## HfTiO₄ (hafnium titanate) (Cm, No. 8), Nb dopant on a Ti site (NbTi) (6-fold site), 1 out of 8
r²SCAN results
net spin magnetic moment per cell: 1 Bohr magnetons
largest atomic spin magnetic moment: 0.159 Bohr magnetons

## Mo2S2SeTe (P3m1), As substituting for Se (site 1 of 2), 1 in 6
LDA results
remark: doubtful
net spin magnetic moment per cell: 0.000 Bohr magnetons
largest atomic spin magnetic moment: 0.000 Bohr magnetons